Computed values

pristine am-Al2O3 surface, surface Al atom (bonded to 3 O, and to Cl of the adsorbate; 0.2 Å below the adsorbate-free surface's top heavy atom) beside intact adsorbed AlMe2Cl, adsorbate coverage of 0.90 per nm² / HSE06 ΔSCF on r2SCAN+rVV10 geometries (remark: its lab check passed, but had no case like this; one small patch, and a learned potential made the glass; its calibration, in a metal, may not carry over; at best metastable, as a reacted form is lower) / core-level Al 2p3/2 binding energy (from the vacuum level of the adsorbate-free surface, calibrated to one measured line) 80.00 eV